First-principles data

Calculations on a (011) slab of CuV2O6 (copper(II) metavanadate) (P-1) (outermost layer O, subsurface V, from the bulk band edges) with DFT-r2SCAN yield an electron affinity of 7.26 eV.